Formula  Symmetry  Functional  Remark  Result
Ca2MgPd4Ge3  P-4m2  DFT (r2SCAN)  -  calcium 3d density of states at the Fermi energy per eV per calcium atom 0.42; palladium 4d density of states at the Fermi energy per eV per palladium atom 0.30; germanium 4s density of states at the Fermi energy per eV per germanium atom 0.047; germanium 4p density of states at the Fermi energy per eV per germanium atom 0.70
LaNiAl intermetallic  Pnma, #62  DFT (r2SCAN)  -  σ_abs/V for a small spherical nanoparticle in water at λ = 400–700 nm 13 μm²/μm³; σ_abs/V for a small spherical nanoparticle in water at λ = 700–1350 nm 4.2 μm²/μm³
ScNi4Bi intermetallic  F-43m, #216  DFT (r2SCAN)  -  imaginary part of the dielectric constant due to interband transitions at 3 eV 16; imaginary part of the dielectric constant due to interband transitions at 5 eV 9.7
LaMgB12  P4/mmm  DFT (r2SCAN)  -  nearest-neighbour spacing d(B–B) 1.64 angstrom; minimum magnesium–boron bond distance d_min 3.02 angstrom; minimum lanthanum–boron bond distance d_min 3.03 angstrom
HfRh2Zn intermetallic  P4/mmm, #123  DFT (r2SCAN)  -  ΔEf -0.88 eV/atom
CaLa4Ag5  P4/mmm  DFT (r2SCAN)  -  plasma energy ħω_p 4.28 eV; Fermi velocity vF (rms) 5.11 ×10⁵ m/s; λ × ρ0 14.3 ×10⁻¹⁶ Ω m²; plasma frequency along the direction where it is lowest 3.56 eV; maximum plasma frequency 4.59 eV; product of bulk resistivity and mean free path (ρ0λ) along the optimal axis 12.4 ×10⁻¹⁶ Ω m²
MgHg2Cd2Se5 (magnesium mercury cadmium selenide)  I-4m2, #119  r2SCAN+rVV10  -  electron effective mass mn* (density of states) 0.075 m_0; conduction-band effective DOS at 300 K 5.2e+17 cm^-3; energy separation to the next conduction band 2.02 eV; effective mass of holes 0.80 m_0; effective hole mass for density of states calculations 1.8 m_0; VB effective density of states at 300 K 5.9e+19 cm^-3
CsTc2F11 (cesium technetium fluoride)  Ibam, #72  DFT (r2SCAN)  -  Cs-site Vzz 4.86 ×10²¹ V/m²; electric field gradient asymmetry η at the cesium nucleus 0.60; abs(CQ) for Cs 0.403 MHz; position of the highest-frequency peak in the cesium NQR spectrum 0.083 MHz; Tc-site Vzz -7.33 ×10²¹ V/m²; electric field gradient asymmetry η at the technetium nucleus 0.02
NaBa3TaO6 (sodium barium tantalum oxide)  R-3c, #167  r2SCAN+SOC  -  spin splitting of the valence band 0.00 meV; valence-band linear Rashba/Dresselhaus spin-splitting coefficient 0.00 eV Å; conduction-electron spin splitting 0.00 meV; k-linear conduction-band spin-splitting coefficient 0.00 eV Å
InGaBr3 (indium gallium bromide)  P21/c, #14  r2SCAN+rVV10  -  abs(CQ) for Ga 37.9 MHz; position of the highest-frequency peak in the gallium NQR spectrum 19.0 MHz
PbPdNpO6 (lead palladium neptunium oxide)  P-31c, #163  hybrid DFT (HSE06)  -  calculated band gap Eg 2.33 eV
TlRh(SO4)2  C2/m, #12  r2SCAN shifted to the HSE06 gap  -  index of refraction at 589 nm along a principal axis tilted 34° from a 1.86; refractive index at 589 nm at 26° to the c axis 1.90; refractive index along the b axis at 589 nm 1.90
C2H4N2O2  P21/c  r2SCAN+rVV10  -  E_above_hull 459 meV per atom; cohesive energy per atom 4.23 eV/atom; crystal density 1.68 g/cm³
La6As2P3Te  C2/m, #12  r2SCAN+rVV10  -  As-site Vzz 0.38 ×10²¹ V/m²; electric field gradient asymmetry η at the arsenic nucleus 0.85; abs(CQ) for As 2.88 MHz; position of the highest-frequency peak in the arsenic NQR spectrum 1.60 MHz; Te-site Vzz -1.26 ×10²¹ V/m²; electric field gradient asymmetry η at the tellurium nucleus 0.14
vanadium(III) oxyfluoride  Pmn21, #31  r2SCAN+U  -  bandgap pressure coefficient αP -10.1 meV/GPa; calculated change in band gap per unit volumetric strain 1.66 eV; calculated volume deformation potential of the minimum direct band gap 1.58 eV; d ln M/d ln V 0.15; bulk modulus (K) 166 GPa
ZnB9N  R-3m, #166  DFT (r2SCAN)  -  ⟨q_Bader⟩(Zn) 1.08 e; ⟨q_Bader⟩(B) 0.11 e; ⟨q_Bader⟩(N) -2.11 e
Rb2PtCl2F4  I4/mmm  r2SCAN+SOC  -  spin splitting of the valence band 0.00 meV; valence-band linear Rashba/Dresselhaus spin-splitting coefficient 0.00 eV Å; conduction-electron spin splitting 0.00 meV; k-linear conduction-band spin-splitting coefficient 0.00 eV Å
CsRb2YF6 (cesium rubidium yttrium fluoride)  C2/m, #12  DFT (r2SCAN)  -  electron mass 15° off the a-axis 0.52 m_0; electron effective mass along [010] 0.53 m_0; electron effective mass at 15° from the normal to the ab plane 0.60 m_0
Gd2CBr  P63/mmc, #194  DFT (r2SCAN)  -  per-atom electron population of the occupied Gd(5d) states 2.0; occupied Gd 5d band centre relative to EF -3.01 eV; per-atom electron population of the occupied Gd(4f) states 7.0; occupied Gd 4f band centre relative to EF -5.43 eV; per-atom electron population of the occupied C(2p) states 3.3; occupied C 2p band centre relative to EF -2.29 eV
V3Rh  Cmcm  DFT (r2SCAN)  -  ΔEf -0.30 eV/atom
C16H22CuN4O10  P-1  r2SCAN+rVV10 shifted to the HSE06 gap  -  static refractive index n(0) 1.70; electronic part of the relative permittivity (εel) 2.88; 589 nm refractive index 1.73; zero-frequency electronic birefringence Δn(0) 0.344; birefringence value (Δn) at λ = 589 nm 0.376; Abbe number 32
Pd8GeSb2  Immm  DFT (r2SCAN)  -  perceptual lightness L* 80; a* coordinate in CIELAB color space 1; b* value 5; colour coordinate C* (CIELAB) 5
ScMg2SnC  P4/mmm  DFT (r2SCAN)  -  scandium 3d density of states at the Fermi energy per eV per scandium atom 0.42; tin 5s density of states at the Fermi energy per eV per tin atom 0.014; tin 5p density of states at the Fermi energy per eV per tin atom 1.00; carbon 2p density of states at the Fermi energy per eV per carbon atom 0.70
CuPtTeO6  C2/c  DFT (r2SCAN)  -  modulus of elasticity in shear 50.4 GPa; E 134 GPa; ν 0.33; crystal density 7.87 g/cm³; bulk modulus (K) 106 GPa; universal elastic anisotropy index 3.6
Ba2Au3InAl4 intermetallic  P-4m2, #115  DFT (r2SCAN)  -  perceptual lightness L* 81; a* coordinate in CIELAB color space -1; b* value 9; colour coordinate C* (CIELAB) 9
Sr2ScPaO6 (strontium scandium protactinium oxide)  P21/c, #14  DFT (r2SCAN)  -  abs(CQ) for Sc 3.03 MHz; position of the highest-frequency peak in the scandium NQR spectrum 0.639 MHz; Pa-site Vzz 9.07 ×10²¹ V/m²; electric field gradient asymmetry η at the protactinium nucleus 0.48
CsTmS2 (cesium thulium sulfide)  P63/mmc, #194  r2SCAN+rVV10  4f levels left out  bandgap pressure coefficient αP -38.8 meV/GPa; calculated change in band gap per unit volumetric strain 1.94 eV; bulk modulus (K) 50.0 GPa
PbPdF4  I4/mcm  DFT (r2SCAN)  -  m* of holes parallel to the (001) plane 4.8 m_0; hole effective mass along the c axis 4.0 m_0
CaLa2Pd2  P4/mbm  DFT (r2SCAN)  -  electronic density of states at the Fermi level N(EF) 0.81 per eV per atom
TaFeRhPt  Pmmm  DFT (r2SCAN)  -  ⟨q_Bader⟩(Ta) 1.50 e; ⟨q_Bader⟩(Fe) 0.32 e; ⟨q_Bader⟩(Rh) -0.66 e; ⟨q_Bader⟩(Pt) -1.16 e
UOIBr  Pc, #7  r2SCAN+rVV10 shifted to the HSE06 gap  -  refractive index (589 nm, nearly ⊥ bc plane) 2.48; refractive index at 589 nm at 3° to the c axis 2.78; refractive index along the b axis at 589 nm 3.20
YSc5S6 (yttrium scandium sulfide)  C2/m, #12  DFT (r2SCAN)  -  mean atomic volume 18.3 Å^3/atom